First-principles data

PBEsol+U gives trigonal OsFeSrO₆ in #149 (remark: doubtful: it includes the strain energy of another functional's geometry) an energy of mixing from SrOs2O6 and SrFe2O6 in the P-31m structure of -31.81 meV/atom.